Dissolved K in TaN (space group P-6m2) (rich limits set by the pure elements or spontaneous vacancies, ignoring other compounds) was studied in RPBE on r²SCAN geometries (remark: the same calculation in r2SCAN missed its lab check; a structure wasn't relaxed in its final electronic state; this route is in doubt), where its Q (V_Ta mechanism, equilibrium, Ta-rich, from the most stable site) equals 5.75 eV and its equilibrium E_a for Ta-vacancy-assisted diffusion from the ground-state site, N-rich equals 3.86 eV.

Dissolved Nb in Ta2C (space group P-3m1) (rich limits set by the pure elements or spontaneous vacancies, ignoring other compounds) was studied in RPBE on r²SCAN geometries (remark: the same calculation in r2SCAN missed its lab check), where its Q (V_Ta mechanism, equilibrium, Ta-rich, from the most stable site) equals 8.17 eV and its equilibrium E_a for Ta-vacancy-assisted diffusion from the ground-state site, C-rich equals 7.18 eV.